Computed values

Within r2SCAN + Boltzmann transport with electron-phonon scattering, B2 ReTi (remark: this method missed its lab check on Hall coefficients for a constant mean free path) is found to have a weak-field ordinary Hall coefficient at 295 K of 1.63 ×10⁻¹⁰ m³/C and a phonon-limited Hall mobility μ_H at 295 K of 25 cm² V⁻¹ s⁻¹.